Calculated properties

We ran r2SCAN ΔSCF on r2SCAN+rVV10 geometries on a surface O atom (bonded to H and Zn, and to In of the adsorbate; donating an H bond to O; 0.6 Å above the adsorbate-free surface's top heavy atom) beside the adsorbed product of the step O-H* + InMe2(dmp) → O-InMe(dmp)* + CH4 (dmp = 3-dimethylaminopropyl) on hydroxylated wurtzite ZnO(0001), with 5.6 bridging OH per nm² (coverage 0.92 per nm²) (remark: its lab check passed, but had no case like this; the slab has an unscreened polarization field; the product may have lower forms) and found that its O 1s XPS shift due to final-state effects, measured from the substrate's own peak is 0.96 eV. We ran PBEsol ΔSCF on HSE06 geometries on an O atom (bonded to 4 Hf at 2.10 to 2.38 Å; 2.7 Å from the defect's centre; 4.2 Å into the amorphous HfO2 from the SiO2/HfO2 interface nearest the channel's lower face) at an O vacancy (charge 0; 4.8 Å into the amorphous HfO2 from the SiO2/HfO2 interface nearest the channel's upper face) in a stack of HfO2/SiO2/(110) Si heterostructure (remark: atoms' shifts narrowly missed their lab check; one small model of the interface) and found that its final-state (screening) contribution to the O 1s binding energy shift relative to the same atom in the defect-free structure is -0.15 eV.